Calculated properties

crystal	case	method	remark	surface reaction barrier from the adsorbed reactant, E_act [eV]	apparent activation energy (TS relative to the separated reactants) [eV]	E_b,rev referenced to the adsorbed products [eV]	E_a,overall incl. desorption (largest energy increase from any state to a later one) [eV]
hydroxylated α-cristobalite SiO2(101) with 4.9 single silanols per nm²	reaction O-Fe(iPr-amd)* + HCOOH → O-Fe(O2CH)* + HiPr-amd (co-reactant's ligand exchange; following O-H* + Fe(iPr-amd)2 → O-Fe(iPr-amd)* + HiPr-amd; the grafted Fe is bonded to one O and one OH of the surface; iPr-amd = N,N'-diisopropylacetamidinato), surface cell area 1.63 nm²	RPBE//r2SCAN+rVV10	r2SCAN+rVV10 missed its lab check on barriers; a lower path may exist	0.08	-0.11	0.49	0.08